Compound; Case; Functional; Calculated VBM–CBM gap [eV]
kesterite-type Cu₂ZnSnS₄; ε = -3% along [001], all other strain components zero; PBE; 0.24